Simulation summary

first transition state in the aqueous cleavage of the Si-N bond of Si(NHSiH3)(NH2)2-NHSiH3 (a cluster model of silicon nitride) by HF with H3O⁺, 3 further explicit waters, etchant at 1 mol/L, its parts already together, associative path; at this point: Si-F forms; B3LYP-D4/C-PCM; internuclear distance of the scissile Si–N bond to the leaving group 1.704 Å; abs(ν_imag) 101 cm-1; forming Si–F bond distance 2.489 Å; angle between the forming bond and the leaving-group bond 176 °